Computed values

At the PET-OMat-S (machine-learned potential) level, monoclinic HfNiSi2Ta (No. 12) shows a bulk elastic modulus of 185 GPa.
According to DFT-PBEsol, trigonal Ca2RuZn6 (No. 164) has a bulk elastic modulus of 72 GPa.
According to rVV10, monoclinic IrNiSe4 (No. 12) has a bulk elastic modulus of 62 GPa.
According to DFT-PBEsol, trigonal Ag2Pt4S3Se3 (No. 156) has a bulk elastic modulus of 73 GPa.
At the DFT-PBEsol level, MgAu8Al2 (C2/m) shows a bulk elastic modulus of 144 GPa.
According to MACE-MPA-0 (machine-learned potential), monoclinic BeMnTe2 (No. 8) (remark: not the ground state) has a bulk elastic modulus of 47 GPa.
At the DFT-PBEsol level, tetragonal CoFe4Ni11 (No. 123) shows a bulk elastic modulus of 229 GPa.
According to DFT-PBEsol, cubic CoGaSc2 (No. 225) (remark: not the ground state) has a bulk elastic modulus of 105 GPa.